Simulation summary

Calculations on an O vacancy near the interface of Al2SiO5 on GaN(0001) (3.3 Å into the amorphous Al2SiO5 from interface 2, the N face, (000-1), of GaN against Al2SiO5, at a site bonded to 1 Al + 1 Si) with DFT-r2SCAN (remark: one site in one model; a nearby site is lower; a lower state of another sort isn't counted; includes a wider rearrangement of the stack; a lower structure may be missing; the same calculation in HSE06 missed its lab check) yield a defect transition level (+2/0) above E_V of GaN of 2.06 eV.
With HISS, we obtain for a gallium dangling bond bonded to three N with Mg substituted for the gallium atom, near the interface of Si3N4 on the polar faces of GaN (at a depth of 0.6 Å in GaN, measured from interface 1 between its Ga face (0001) and Si3N4) (remark: one site in one model; a metastable level in HSE06; the same calculation in HSE06 missed its lab check) a defect transition level (0/-1) above E_V of GaN of 4.02 eV.
Calculations on the C_N substitutional defect near the Al2O3/GaN(0001) interface (at a depth of 1.5 Å in GaN, measured from interface 1 between its Ga face (0001) and Al2O3) with HISS (remark: one site in one model; one charge is only metastable; includes a wider rearrangement of the stack; its depth differs with its charge; the same calculation in HSE06 missed its lab check) yield a defect transition level (+5/+4) above E_V of GaN of -0.18 eV.
With DFT-r2SCAN, we obtain for V_Ga near the interface of SiO2 on the polar faces of GaN (at a depth of 3.3 Å in GaN, measured from interface 1 between its Ga face (0001) and SiO2) (remark: one site in one model; one charge is only metastable; a broken-symmetry spin state; the same calculation in HSE06 missed its lab check) a defect transition level (+1/0) above E_V of GaN of -0.02 eV.